rev-vdW-DF2 gives H₂O on CO-precovered Ru(0001) (9.8 CO/nm²) (surface cell area 1.02 nm²) a d_min(O–Ru), adsorbate O to surface Ru of 2.22 angstrom and a length of the O–H bond in the adsorbed state of 0.99 angstrom.